RhSi (space group No. 62), Fe diffusing by the vacancy mechanism, Rh-substitutional, in a pair with V_Rh, axes chosen so that c > a > b, rich limits at Δμ_i = 0 or zero vacancy formation energy, whichever is reached first, without other compounds by PBEsol on r2SCAN geometries (remark: the same calculation in r2SCAN missed its lab check; an upper bound; diffusion in real samples may be far faster) -> activation energy of diffusion with equilibrium vacancies (Rh-rich) 5.55 eV, activation energy of diffusion with equilibrium vacancies (Si-rich) 3.78 eV
ScAl (space group No. 221), Ca diffusing by the vacancy mechanism, from Ca_Al plus V_Al, ground-state pair has Ca moved to the Sc sublattice, rich-limit chemical potentials from the elements or vanishing vacancy formation energy, competing compounds neglected by RPBE on r2SCAN geometries (remark: the same calculation in r2SCAN missed its lab check; the whole cell distorts, so it may depend on the cell's size; an upper bound; diffusion in real samples may be far faster) -> activation energy of diffusion with equilibrium vacancies (Sc-rich) 2.77 eV, activation energy of diffusion with equilibrium vacancies (Al-rich) 3.63 eV